Crystal, System, Method, Result
*HCO → *CO + *H on CoSi2(111) (Si-terminated), -, RPBE//rev-vdW-DF2, activation barrier from the adsorbed reactant 0.91 eV
free pair of neutral bismuth atoms, "lowest-energy state found, separate α and β spatial orbitals", scalar-relativistic r2SCAN, expectation value of S² (0.45 Å apart) 0.00; expectation value of S² (0.5 Å apart) 6.01; expectation value of S² (0.6 Å apart) 0.00; expectation value of S² (0.7 Å apart) 2.00; expectation value of S² (0.8 Å apart) 6.01; expectation value of S² (0.9 Å apart) 0.48